According to DFT-r2SCAN, LaIrC (#131) has an atomic volume of 19.1 Å³ per atom.

At the DFT-PBEsol level, Pt₃TlP (#99) shows an atomic volume of 17.6 Å³ per atom.